Calculated properties

Crystal, Symmetry, Case, experiment, Theory, Remark, Result
stannite-type Cu2HgSnSe4, -, [001] axis strained uniaxially by +4.5%, -, rSCAN, -, total energy per atom referenced to zero strain 5.689 meV atom⁻¹; axial stress under uniaxial loading (tensile positive) 1.755 GPa
AlSc3O6, Cm, -, -, DFT-PBEsol, -, m_e* 1.54 m0
FeOCl-type TiNBr, -, [001] axis strained uniaxially by -3%, -, MACE-MPA-0+D3(BJ) (machine-learned potential), -, total energy per atom referenced to zero strain 2.366 meV atom⁻¹; axial stress under uniaxial loading (tensile positive) -1.472 GPa
GaTe, -, free-standing 2D crystal, -, PET-OMat-S+D3(BJ) (machine-learned potential), -, lowest zone-center optical phonon frequency (negative if imaginary) 41.55 cm⁻¹
Ga4Se3S, P3m1, -, -, DFT-HSE06, -, calculated energy band gap 1.84 eV
PtPdNi2, I4/mmm, -, -, DFT-PBE, -, electronic density of states near the Fermi level (within about 0.2 eV) 1.506 states/eV per atom; average v_F 2.598 10⁵ m/s; spin polarization P close to the Fermi level -65.87 %; largest single-site spin moment (m_max) 0.762 μ_B; direction-averaged Drude plasma frequency 5.991 eV; in-plane Drude plasma frequency 6.134 eV
CoAg, P-6m2, "-3% biaxial strain in the (11-20) plane, other dimensions held", -, DFT-PBEsol, -, electronic density of states near the Fermi level (within about 0.2 eV) 1.169 states/eV per atom; average v_F 2.924 10⁵ m/s; spin polarization P close to the Fermi level -74.75 %; largest single-site spin moment (m_max) 1.699 μ_B; mean in-plane stress σ_∥ (positive = tensile) -12.36 GPa
NbMoSe2Te2, P-6m2, -, -, DFT (LDA), "doubtful: the average over energy may be far from the value at the Fermi level itself, and can even change the other way", electronic density of states near the Fermi level (within about 0.2 eV) 0.804 states/eV per atom
γ-CuI, -, "biaxial ε_∥ = -0.75%, (111) plane", "unstrained CuI (F-43m): hole mass 1.4 m_e (from emission band temperature shift, exciton-electron collision emission)", GFN1-xTB (tight binding), -, hole effective mass (harmonic mean over directions) 0.805 m0; total energy per atom referenced to zero strain 0.944 meV atom⁻¹; mean in-plane stress σ_∥ (positive = tensile) -0.672 GPa
Mn2FeNi9, Cmmm, -, -, MEAM (force field), without LO-TO splitting, maximum zone-center phonon frequency (no LO-TO splitting) 311 cm⁻¹
ZnMn2Te4, Fd-3m, "(110) biaxial strain, ε_∥ = +1.6%, ε_⊥ = 0", -, DFT-PBE, -, net magnetization 1.13 μB/atom
CoAlNi, P3m1, -, -, vdW-DF-cx, -, formation energy from the elements -0.14 eV/atom
Li3Cr2SbO6, C2/m, -, -, PBE+U, -, length of lattice vector a 5.710 Å; lattice constant b 8.995 Å; length of lattice vector c 5.512 Å; conventional-cell β 116.4 degrees
L10 PtPd, P4/mmm, "(001) biaxial strain, ε_∥ = +1.5%, ε_⊥ = 0", -, PBE+SOC, -, electronic density of states near the Fermi level (within about 0.2 eV) 1.699 states/eV per atom; average v_F 2.977 10⁵ m/s
CaAl2Si2, P4mm, -, "CaAl2Si2 (CaAl2Si2 type, P-3m1): band gap 0 eV (a metal, no gap)", DFT (LDA), -, calculated energy band gap 0.00 eV
TiTaNb2Co4, Amm2, [001] axis strained uniaxially by -1.6%, -, PET-MAD-S 1.6 (machine-learned potential), -, total energy per atom referenced to zero strain 2.130 meV atom⁻¹; axial stress under uniaxial loading (tensile positive) -3.174 GPa